Simulation summary

Compound  System  Functional  Remark  Result
clean TiN(100) surface  reaction Mo(MeCp)(CO)2(NO) → O* + C8H7MoNO2* (Mo(MeCp)(CO)2(NO) = dicarbonyl(methylcyclopentadienyl)(nitrosyl)molybdenum) at a full inhibitor layer of acetic acid (bound by AcOH → C2H3O2* + ½ H2; 5.6 per nm²), less one molecule per cell,, 1.78 nm² supercell, gas pressure 10 Pa  transition-state theory on r2SCAN+rVV10  not checked against measurements; with estimated vibrations  log10 of the reactive uptake coefficient at 250 °C -0.1
gas-phase protolysis Ni(CH2CHCH2)Cp + HCl → NiCpCl + CH3CHCH2  -  transition-state theory with Eckart tunneling on ωB97M-V//ωB97X-D3(BJ)  this method missed its lab check on rates; needs a change of spin, so may be far slower  log10 of the reactive fraction of collisions (spin-triplet route, 100 °C, infinite-pressure limit) -12.7; log10 of the reactive fraction of collisions (spin-triplet route, 200 °C, infinite-pressure limit) -10.5; log10 of the reactive fraction of collisions (spin-triplet route, 300 °C, infinite-pressure limit) -9.0; log10 of the reactive fraction of collisions (spin-triplet route, 400 °C, infinite-pressure limit) -8.0